NbP (I4₁md), free-standing 1.71 nm diameter [100] nanowire, 48 atoms per unit cell, composition Nb₂₄P₂₄
functional: PBEsol on rescaled r²SCAN geometries
remark: not checked against measurements
E − E_bulk per atom at 0 K: 0.569 eV per atom
surface excess energy based on nominal area at 0 K: 2.47 J/m2

wurtzite Al₀.₆₇Sc₀.₃₃N(0001) film sandwiched between two W(110) electrodes under short-circuit boundary conditions, 8 cation planes thick, ordered alloy with zigzag chains of the rarer cation, bcc W strained to fit the film, abrupt single-domain model, polarized from bottom to top, with one N moved from the film's outermost layer into the electrode at the top interface, one per 83 Å², neutral cell
functional: r²SCAN+rVV10
remark: not checked against measurements
energy change on moving that nitrogen atom into the electrode: 2.53 eV
excess Bader electron count due to the defect, summed over the bottom electrode's own atoms: 0.02
number of electrons donated by the defect to the top electrode's own atoms (Bader analysis): -1.17
moved-N Bader charge: -1.45 e
depth of the moved N beyond the electrode's first metal plane: 0.92 Å

reaction ScI3* + Al* → ScI2* + AlI* on Al/Sc-terminated Al3Sc(111) precovered with 16.4 Al per nm², supercell area of 1.16 nm²
functional: RPBE//rev-vdW-DF2
remark: the surface itself rearranges; the layer rearranges into a lower form than its reference; an adsorbed state may be short-lived; a lower minimum lies just before the saddle
transition-state energy relative to the separately adsorbed reactants: 0.63 eV

SiH2Cl2 adsorbed on GaN(10-10), with one OH on each top Ga and one H on each top N, coverage 1.01 per nm², reacted: split into SiOH3Cl (with OH from the surface, unbound) and Cl (on Ga), 1 Si-Cl bond opened
functional: RPBE-D3//r²SCAN+rVV10
remark: not checked against measurements; other products may be lower
adsorption energy of the reacted state relative to the gas-phase molecule (negative if exothermic): -1.31 eV

p(2×2)-O/Ir(111) (0.25 ML, fcc hollow), Al atom (bonded to 3 H and N) of intact adsorbed AlH3(NMe3), 0.98 nm⁻² coverage
functional: r²SCAN ΔSCF on r²SCAN+rVV10 geometries
remark: not checked against measurements; at best metastable, as a reacted form is lower
core-level Al 2p3/2 binding-energy shift (relative to Al bonded to 3 H and N in gaseous AlH3(NMe3), after adding the adsorbate-free surface's work function): -0.86 eV
initial-state part of the Al 2p3/2 shift (relative to Al bonded to 3 H and N in gaseous AlH3(NMe3), after adding the adsorbate-free surface's work function): 0.15 eV
final-state (screening) part of the Al 2p3/2 shift (relative to Al bonded to 3 H and N in gaseous AlH3(NMe3), after adding the adsorbate-free surface's work function): -1.01 eV

a shorted capacitor of wurtzite Al0.86Sc0.14N (0001) between Al(111) electrodes, 8 cation planes thick, ordered alloy with zigzag chains of the rarer cation, fcc Al strained to fit the film, abrupt single-domain model
functional: PBEsol on r²SCAN+rVV10 geometries
remark: the same calculation in r2SCAN+rVV10 missed its lab check; an electrode reconstructed; includes any change in the interface's bonding
change in electron Schottky barrier height on polarization reversal (P away from minus toward the electrode): -0.22 eV

clean Cu₂O(111) surface, O atom (bonded to H and C; donating an H bond to O) of intact adsorbed acetic acid, 0.81 nm⁻² coverage
functional: r²SCAN ΔSCF on r²SCAN+rVV10 geometries
remark: its lab check passed, but had no case like this; another termination may be more stable; the surface is metastable, as it has a lower form; includes a rearrangement of the slab; less sure, as electrons probably drifted into a level that the hole pulls down
O 1s core-level binding energy (CLBE, from the surface's pre-adsorption vacuum level, aligned to one measured peak): 538.57 eV
XPS chemical shift of O 1s from the substrate component: 2.84 eV
core-hole screening contribution to the O 1s BE shift relative to the substrate signal: 2.08 eV

hexagonal MoSi₂(101̄1), Si-terminated, with one Si at 0.6 Å depth replaced by Mg
functional: r²SCAN+rVV10 on rescaled rev-vdW-DF2 geometries
remark: the same calculation in rev-vdW-DF2 missed its lab check on pure metals
Mg-for-Si substitution energy vs. solid magnesium and silicon: -0.02 eV
ΔE_seg (this site minus the equivalent site at 4.5 Å depth): -1.38 eV